Calculated properties

1. PbAc2MgO6 in P2_1/c: r2SCAN V/N 14.3 Å³ per atom
2. Ni2HgBi2Sb in P6_3/mmc, spin-restricted: r2SCAN V/N 23.5 Å³ per atom